Calculated properties

According to DD-PBE0 on HSE06 geometries, the vacancy adjacent to a F interstitial in α-germanium (at the measured lattice, charge -1, spin 1, about Cs symmetry, nucleus: Ge with 4 Ge at 2.45 to 2.53 Å, 4.39 Å from the atom with the most spin, mean of 2 alike) (remark: the ground state is unsure; probably depends on the cell's size; the isotropic part lacks core polarization) has an isotropic ⁷³Ge hyperfine coupling a of -14.6 MHz and an axial ⁷³Ge hyperfine coupling b (A∥ = a + 2b) of -1.14 MHz.

According to r2SCAN on HSE06 geometries, Cr on Ge's site in rutile GeO2 (space group P42/mnm) (charge 0, spin 1, about D2h symmetry, nucleus: Ge with 6 O at 1.87 to 1.91 Å, 3.43 Å from the atom with the most spin, mean of 4 alike) (remark: the isotropic part lacks core polarization) has an isotropic ⁷³Ge hyperfine coupling a of -2.07 MHz and an axial ⁷³Ge hyperfine coupling b (A∥ = a + 2b) of -0.15 MHz.

At the DD-PBE0 on HSE06 geometries level, Sn on the Ge site adjacent to a Si vacancy defect in zinc-blende SiGe (an ordered alloy, charge -1, spin 1/2, about Cs symmetry, nucleus: Ge with 3 Si at 2.39 to 2.45 Å and 1 Sn at 3.02 Å, with the most spin, mean of 2 alike) (remark: sensitive to the k-mesh; the isotropic part lacks core polarization) shows an isotropic ⁷³Ge hyperfine coupling a of -70.8 MHz and an axial ⁷³Ge hyperfine coupling b (A∥ = a + 2b) of -7.52 MHz.